Computed values

rev-vdW-DF2 gives Mn_2 on β-Si₃N₄(101̄0) (4.5 NH₂ nm⁻² and 4.5 NH nm⁻²) (unreacted with the surface) (remark: the same calculation in r2SCAN+rVV10 missed its lab check; may include a change of the surface itself) an energy of the heaped or upright form less the flat-lying form of 0.33 eV.

rev-vdW-DF2 predicts that the Zn_3 cluster supported on bare rutile TiO₂(110) (unreacted with the surface) (remark: the same calculation in r2SCAN+rVV10 missed its lab check; depends on the slab's thickness; the flat form isn't level) has an energy of the heaped or upright form less the flat-lying form of 1.19 eV.

rev-vdW-DF2 gives a 4-atom Bi cluster on monolayer MoSe2 (unreacted with the surface) (remark: the same calculation in r2SCAN+rVV10 missed its lab check; the flat form isn't level) an energy of the heaped or upright form less the flat-lying form of -1.61 eV.

PBEsol predicts that antimony cluster (n = 2) on a bare RuO₂(110) substrate (unreacted with the surface) (remark: the same calculation in r2SCAN+rVV10 missed its lab check; the slab's magnetism may be an artefact) has an energy of the heaped or upright form less the flat-lying form of 2.24 eV.